Q: What does HLE16 give for SnKRbCl6 (space group No. 82) (remark: doubtful)?
A: The hole eff. mass (directional harmonic avg.) is 3.089 m₀.

Task: estimate the N12-SX result for Sn2ScLiO6 (space group No. 146) (remark: doubtful).
Answer: hole eff. mass (directional harmonic avg.) 4.449 m₀

Task: estimate the optB88-vdW result for C6H6IP (space group No. 11) (uniaxial strain ∥ [010]: -2.4%, transverse dimensions constant).
Answer: hole eff. mass (directional harmonic avg.) 2.871 m₀

Q: What does LDA give for Sc2Si4O11 (space group No. 2) ([100] axis strained uniaxially by -1.6%) (remark: doubtful)?
A: The hole eff. mass (directional harmonic avg.) is 5.927 m₀.

Q: What does rVV10 give for C4H6 (space group C2/m) (-2.25% biaxial strain in the (001) plane, other dimensions held)?
A: The hole eff. mass (directional harmonic avg.) is 1.180 m₀, the energy relative to the unstrained structure is 0.942 meV/atom and the average in-plane stress (tensile positive) is -0.824 GPa.

Task: estimate the rVV10 result for C7H8N4Te (space group P21) (remark: doubtful: the cell isn't fully relaxed).
Answer: hole eff. mass (directional harmonic avg.) 4.655 m₀

Q: What does optB86b-vdW give for Nb2S5 (space group No. 62) (remark: doubtful)?
A: The hole eff. mass (directional harmonic avg.) is 1.350 m₀.

Q: What does MS2 give for Kr (space group P63/mmc) (at 0.5 GPa)?
A: The hole eff. mass (directional harmonic avg.) is 2.394 m₀.